formula & symmetry & system & functional & remark & result \\
\hline
slab model of the orthorhombic Pca21 HfO2 (001) surface (free-standing, 6 cation layers) & - & polar axis c, with 2 NH3 taken up on each face per 26 Å² cell, faces named by its polarization as cut & r2SCAN+rVV10 & not checked against measurements; the film left that phase as it relaxed, and what it became depends on the search; sensitive to the arrangement of H & vacuum level on the side the polarization points toward minus that on the opposite side 0.01 eV \\
perovskite SrTiO3:La,Al (3 La_Sr + 3 Al_Ti per 8 f.u.) & - & one quasi-random cell, stress-free, space group P1 & r2SCAN+rVV10 & not checked against measurements & O contribution to the valence band maximum 0.96; Ti contribution to the conduction band minimum 0.96 \\
polar orthorhombic (Pca21) ZrO2 with Y on 12.5% of the cation sites and compensating vacancies on 3.12% of the O sites, with the dopants clustered on neighbouring sites & - & stress-free, Zr28Y4O62 cell, single domain, axis 1 the long one and 3 along the polarization as counted from fluorite & r²SCAN & not checked against measurements; the polar phase is strongly distorted & elastic stiffness C11 317 GPa; elastic stiffness C22 388 GPa; elastic stiffness C33 387 GPa; elastic stiffness C23 134 GPa; elastic stiffness C13 103 GPa; elastic stiffness C12 127 GPa \\
H at the Σ17 [001] (530) STGB in Mo (bcc) & - & interstitial, 1.15 solute atoms per nm² & r²SCAN & - & minimum H-Mo internuclear distance 1.96 Å; Bader charge of the H solute -0.49 e; segregation-induced normal expansion of the grain boundary, relative to the undecorated boundary 0.02 Å \\
monoclinic As2Te3 & - & interstitial Zn & r2SCAN+rVV10 with HSE06 band edges & a lower state may be missing; this method missed its lab check & highest thermodynamically stable charge state 2 e; minimum stable charge q_min 0.00 e \\
aqueous [Ru(C2H4NO2)(H2O)4]⁺ & - & octahedral, singlet, ligand bound by 1 amine N and 1 carboxyl O; ligand, in any protonation state: glycinate & ωB97M-V/SMD//B3LYP-D4 with 12 explicit outer waters & - & intrinsic atomic orbital charge summed over the explicit outer waters 0.31 e \\
alpha-quartz SiO2 & P3221 & B on Si's site next to a vacancy of O, net spin 0 μB at charge +1 and 1 μB at charge 0, in a metastable form at charge 0 & HSE06 + one-dimensional multiphonon theory & one vibration describes it poorly; from an extrapolated curve; near or past the s-wave limit, so it only shows fast capture; such values missed their lab check badly, and real capture can be far faster & direct NMP electron capture cross section, 300 K, charge state +1 6.9e-14 cm²; direct NMP electron capture cross section, 150 K, charge state +1 5.9e-14 cm²; direct NMP electron capture cross section, 450 K, charge state +1 7.3e-14 cm²; electron trapping coefficient at 300 K via direct multiphonon emission, trap charge state +1 prior to capture 1.1e-06 cm³/s; local Arrhenius activation energy of the electron-capture cross-section σ_n at about 300 K, trap charge +1 before capture 0.01 eV \\
O-modified Cl:Si0.5Ge0.5(100)-(2×1) (3.3 O adsorbed per nm², initially one Cl per dimer atom) & - & 1.23 nm² cell & HSE06//r2SCAN+rVV10 & a rebuilt layer, which a real surface needn't reach; one random arrangement of the alloy; r2SCAN+rVV10 missed its lab check on level shifts & E_VBM − E_vac for the upper half of the slab -6.59 eV; local LUMO energy in the slab's upper half (vacuum level as zero) -4.73 eV \\